First-principles data

Formula  Case  Functional  Remark  Result
amorphous oxide of In and Zn in the atomic ratio 2:1  O atom (bonded to 2 In and 2 Zn; 2.61 Å from the defect) at interstitial H (charge -1; as H on metal; nearest metals Zn at 2.0 Å, In at 2.0 Å, Zn at 2.0 Å, Zn at 2.3 Å and Zn at 3.1 Å)  DFT-r2SCAN  not checked against measurements; a learned potential made the glass; it may ionize in a larger cell; usually not the lowest form at this charge; without the cell's charged background, about 0.2 eV higher per unit of positive charge; with the core hole its sign may differ  O 1s XPS binding energy shift (initial-state approximation) referenced to the mean of all O sites in the defect-free film -0.29 eV; defect-induced initial-state shift in the O 1s binding energy of the same atom -0.14 eV
non-crystalline In–Ga–Zn oxide with [In]:[Ga]:[Zn] = 2:3:1  O atom (bonded to 3 In and 1 Ga; 3.30 Å from the defect) at an O vacancy with one H 4.2 Å away (charge -1; as H on metal; the missing O was bonded to 2 In and 2 Ga; the metals nearest to the vacant site are In at 1.6 Å, Zn at 1.8 Å, Ga at 1.9 Å, Ga at 3.1 Å and Ga at 3.6 Å)  DFT-r2SCAN  not checked against measurements; a learned potential made the glass; it may ionize in a larger cell; metals trap two of the electrons, and in HSE06 such forms are almost never as stable as charge +1; without the cell's charged background, about 0.2 eV higher per unit of positive charge; with the core hole its sign may differ  O 1s XPS binding energy shift (initial-state approximation) referenced to the mean of all O sites in the defect-free film 0.35 eV; defect-induced initial-state shift in the O 1s binding energy of the same atom -0.12 eV
amorphous oxide of In and Ga in the atomic ratio 1:2  O atom (bonded to 2 In and 1 Ga; to 3 In and 1 Ga without the defect; 3.18 Å from the defect) at interstitial H (charge -1; as a hydroxyl; nearest metals Ga at 2.3 Å, Ga at 2.5 Å, Ga at 2.5 Å, Ga at 2.6 Å and In at 3.0 Å)  DFT-r2SCAN  not checked against measurements; a learned potential made the glass; metals trap two of the electrons, and in HSE06 such forms are almost never as stable as charge +1; includes a lasting rearrangement of the glass; without the cell's charged background, about 0.2 eV higher per unit of positive charge; with the core hole its sign may differ  O 1s XPS binding energy shift (initial-state approximation) referenced to the mean of all O sites in the defect-free film 0.03 eV; defect-induced initial-state shift in the O 1s binding energy of the same atom 0.03 eV
amorphous In-Ga-Zn oxide (In:Ga:Zn = 10:1:1)  O atom (neighbours In at 2.02 Å (which has 5 O), In at 2.08 Å (5 O), In at 2.12 Å (6 O)), defect-free, quenched sample 7  DFT-r2SCAN  not checked against measurements; a learned potential made the glass  O 1s XPS binding energy shift (initial-state approximation) referenced to the mean of all O sites in the defect-free film -0.66 eV
amorphous oxide of In and Zn in the atomic ratio 5:1  O atom (bonded to 2 In and 2 Zn; 3.44 Å from the defect) at an O vacancy holding one H (charge +1; as H on metal; the missing O was bonded to 2 In and 2 Zn; nearest metals Zn at 1.9 Å, In at 2.2 Å, In at 2.3 Å, Zn at 2.7 Å and In at 3.8 Å)  DFT-r2SCAN  not checked against measurements; a learned potential made the glass; without the cell's charged background, about 0.2 eV higher per unit of positive charge; with the core hole its sign may differ  O 1s XPS binding energy shift (initial-state approximation) referenced to the mean of all O sites in the defect-free film 0.72 eV; defect-induced initial-state shift in the O 1s binding energy of the same atom 0.13 eV
amorphous oxide of In and Zn in the atomic ratio 1:5  O atom (bonded to 2 In and 2 Zn; to 2 In and 1 Zn without the defect; 3.79 Å from the defect) at an O vacancy with one H 4.0 Å away (charge -1; as H on metal; the missing O was bonded to 4 Zn; the metals nearest to the vacant site are In at 1.9 Å, Zn at 2.0 Å, Zn at 2.0 Å, Zn at 2.0 Å and In at 3.2 Å)  DFT-r2SCAN  not checked against measurements; a learned potential made the glass; it may ionize in a larger cell; metals trap two of the electrons, and in HSE06 such forms are almost never as stable as charge +1; without the cell's charged background, about 0.2 eV higher per unit of positive charge; with the core hole its sign may differ  O 1s XPS binding energy shift (initial-state approximation) referenced to the mean of all O sites in the defect-free film -0.31 eV; defect-induced initial-state shift in the O 1s binding energy of the same atom -0.03 eV
non-crystalline In–Ga–Zn oxide with [In]:[Ga]:[Zn] = 4:1:1  O atom (bonded to 4 In; 3.04 Å from the defect) at an O vacancy (charge 0; the missing O was bonded to 4 In; nearest metals In at 1.8 Å, In at 2.1 Å, In at 2.2 Å, In at 2.8 Å and In at 3.5 Å)  DFT-r2SCAN  not checked against measurements; a learned potential made the glass; includes a lasting rearrangement of the glass; with the core hole its sign may differ  O 1s XPS binding energy shift (initial-state approximation) referenced to the mean of all O sites in the defect-free film 0.18 eV; defect-induced initial-state shift in the O 1s binding energy of the same atom 0.18 eV
amorphous oxide of Ga and Zn in the atomic ratio 2:1  O atom (bonded to 2 Ga and 1 Zn; 3.89 Å from the defect) at an O vacancy with one H 3.4 Å away (charge +1; as H on metal; the missing O was bonded to 2 Ga and 1 Zn; the metals nearest to the vacant site are Ga at 1.7 Å, Ga at 2.0 Å, Zn at 2.1 Å, Ga at 3.3 Å and Zn at 3.4 Å)  DFT-r2SCAN  not checked against measurements; a learned potential made the glass; without the cell's charged background, about 0.2 eV higher per unit of positive charge; with the core hole its sign may differ  O 1s XPS binding energy shift (initial-state approximation) referenced to the mean of all O sites in the defect-free film 0.00 eV; defect-induced initial-state shift in the O 1s binding energy of the same atom 0.51 eV
amorphous-phase InGaZnO4  O atom (bonded to 1 In, 1 Ga and 1 Zn; 2.80 Å from the defect) at an O vacancy with one H 3.5 Å away (charge -1; as H on metal; the missing O was bonded to 3 In and 1 Zn; the metals nearest to the vacant site are Zn at 1.5 Å, Zn at 1.7 Å, Zn at 1.8 Å, Zn at 2.4 Å and Zn at 3.2 Å)  DFT-r2SCAN  not checked against measurements; a learned potential made the glass; metals trap two of the electrons, and in HSE06 such forms are almost never as stable as charge +1; includes a lasting rearrangement of the glass; without the cell's charged background, about 0.2 eV higher per unit of positive charge; with the core hole its sign may differ  O 1s XPS binding energy shift (initial-state approximation) referenced to the mean of all O sites in the defect-free film 0.04 eV; defect-induced initial-state shift in the O 1s binding energy of the same atom -0.01 eV
amorphous In-Ga-Zn oxide (In:Ga:Zn = 1:3:6)  O atom (bonded to 1 Ga and 3 Zn; 3.64 Å from the defect) at an O vacancy (charge 0; the missing O was bonded to 1 Ga and 3 Zn; nearest metals Ga at 1.6 Å, Zn at 1.6 Å, Zn at 2.1 Å, Zn at 2.4 Å and Ga at 3.4 Å)  DFT-r2SCAN  not checked against measurements; a learned potential made the glass; with the core hole its sign may differ  O 1s XPS binding energy shift (initial-state approximation) referenced to the mean of all O sites in the defect-free film 0.21 eV; defect-induced initial-state shift in the O 1s binding energy of the same atom 0.15 eV
non-crystalline In–Ga–Zn oxide with [In]:[Ga]:[Zn] = 1:4:1  O atom (bonded to 1 In, 1 Ga and 1 Zn; 3.69 Å from the defect) at interstitial H (charge +1; as a hydroxyl; nearest metals Ga at 2.3 Å, In at 2.5 Å, In at 2.5 Å, Ga at 2.6 Å and Ga at 2.8 Å)  DFT-r2SCAN  not checked against measurements; a learned potential made the glass; without the cell's charged background, about 0.2 eV higher per unit of positive charge; with the core hole its sign may differ  O 1s XPS binding energy shift (initial-state approximation) referenced to the mean of all O sites in the defect-free film -0.31 eV; defect-induced initial-state shift in the O 1s binding energy of the same atom 0.23 eV
amorphous oxide of In and Ga in the atomic ratio 3:1  O atom (bonded to 2 In and 1 Ga; 2.89 Å from the defect) at interstitial H (charge +1; as a hydroxyl; nearest metals Ga at 2.4 Å, In at 2.6 Å, In at 2.7 Å, In at 2.9 Å and In at 3.1 Å)  DFT-r2SCAN  not checked against measurements; a learned potential made the glass; without the cell's charged background, about 0.2 eV higher per unit of positive charge; with the core hole its sign may differ  O 1s XPS binding energy shift (initial-state approximation) referenced to the mean of all O sites in the defect-free film 0.13 eV; defect-induced initial-state shift in the O 1s binding energy of the same atom 0.01 eV
non-crystalline In–Ga–Zn oxide with [In]:[Ga]:[Zn] = 2:1:2  O atom (bonded to 1 In, 1 Ga and 2 Zn; to 1 Ga and 2 Zn without the defect; 3.21 Å from the defect) at an O vacancy holding one H (charge +1; as H on metal; the missing O was bonded to 1 In and 3 Zn; nearest metals Zn at 1.9 Å, Zn at 2.3 Å, Zn at 2.5 Å, In at 2.8 Å and Zn at 3.8 Å)  DFT-r2SCAN  not checked against measurements; a learned potential made the glass; without the cell's charged background, about 0.2 eV higher per unit of positive charge; with the core hole its sign may differ  O 1s XPS binding energy shift (initial-state approximation) referenced to the mean of all O sites in the defect-free film 0.69 eV; defect-induced initial-state shift in the O 1s binding energy of the same atom 0.33 eV
amorphous oxide of In and Ga in the atomic ratio 1:1  O atom (bonded to 3 In and 1 Ga; 3.97 Å from the defect) at an O vacancy (charge +2; the missing O was bonded to 2 In and 1 Ga; nearest metals In at 2.1 Å, In at 2.7 Å, Ga at 3.0 Å, Ga at 3.0 Å and Ga at 3.2 Å)  DFT-r2SCAN  not checked against measurements; a learned potential made the glass; includes a lasting rearrangement of the glass; without the cell's charged background, about 0.2 eV higher per unit of positive charge; with the core hole its sign may differ  O 1s XPS binding energy shift (initial-state approximation) referenced to the mean of all O sites in the defect-free film 0.17 eV; defect-induced initial-state shift in the O 1s binding energy of the same atom -0.10 eV
amorphous Ga-Zn oxide (Ga:Zn = 5:1)  O atom (bonded to 2 Ga and 1 Zn; 2.65 Å from the defect) at interstitial H (charge +1; as a hydroxyl; nearest metals Ga at 2.5 Å, Ga at 2.5 Å, Ga at 2.8 Å, Zn at 3.1 Å and Zn at 3.3 Å)  DFT-r2SCAN  not checked against measurements; a learned potential made the glass; without the cell's charged background, about 0.2 eV higher per unit of positive charge; with the core hole its sign may differ  O 1s XPS binding energy shift (initial-state approximation) referenced to the mean of all O sites in the defect-free film -0.26 eV; defect-induced initial-state shift in the O 1s binding energy of the same atom 0.09 eV
amorphous Ga-Zn oxide (Ga:Zn = 1:1)  O atom (bonded to 1 Ga and 3 Zn; 3.61 Å from the defect) at an O vacancy (charge 0; the missing O was bonded to 1 Ga and 2 Zn; nearest metals Zn at 1.4 Å, Ga at 1.7 Å, Zn at 1.9 Å, Ga at 3.1 Å and Ga at 3.4 Å)  DFT-r2SCAN  not checked against measurements; a learned potential made the glass; with the core hole its sign may differ  O 1s XPS binding energy shift (initial-state approximation) referenced to the mean of all O sites in the defect-free film 0.00 eV; defect-induced initial-state shift in the O 1s binding energy of the same atom 0.05 eV
amorphous oxide of Ga and Zn in the atomic ratio 1:2  O atom (bonded to 1 Ga and 2 Zn; 3.60 Å from the defect) at interstitial H (charge +1; as a hydroxyl; nearest metals Zn at 2.4 Å, Zn at 2.5 Å, Ga at 2.6 Å, Zn at 2.7 Å and Ga at 3.4 Å)  DFT-r2SCAN  not checked against measurements; a learned potential made the glass; includes a lasting rearrangement of the glass; without the cell's charged background, about 0.2 eV higher per unit of positive charge; with the core hole its sign may differ  O 1s XPS binding energy shift (initial-state approximation) referenced to the mean of all O sites in the defect-free film -0.51 eV; defect-induced initial-state shift in the O 1s binding energy of the same atom -0.07 eV